DFT results

crystal	space group	case	method	remark	substitution energy [eV]
In2GaN2As	C2	selenium at the nitrogen position (Se_N) (next to 2 Ga and 2 In), 1 of 10 replaced	SevenNet-0 (machine-learned potential)	-	-1.05
Cd6SSe5	R3	copper at the cadmium position (Cu_Cd) (site 1 of 4), 1 of 12 replaced	PBEsol	-	1.52
SiC2N4	Pn-3m	B substituting for C, 1 in 8	MACE-MPA-0 (machine-learned potential)	-	-0.33
lithium silver antimonide (Li2AgSb)	Cmcm	germanium at the antimony position (Ge_Sb), 1 of 8 replaced	PBE	-	1.10
tantalum tungsten molybdenum carbide (Ta2WMo2C5)	P3m1	iron at the tungsten position (Fe_W), 1 of 4 replaced	rSCAN	doubtful: it includes the strain energy of another functional's geometry	2.12
WMo3S6Se2	Pmm2	Bi substituting for Se, 1 in 4	MACE-MPA-0+D3(BJ) (machine-learned potential)	-	1.69
AlN	F-43m	Mg substituting for Al, 1 in 16	PBEsol	-	3.44
Mn5Si3-type Y5Si3	-	indium at the silicon position (In_Si), 1 of 12 replaced	PBEsol	-	1.03